We ran PBEsol's harmonic phonons on ThH2Br2 (P-3m1) and found that its ΔE$_g$(ZPR) at fixed lattice is -244 meV and its ΔE$_g$(300 K) at fixed lattice parameters is -453 meV.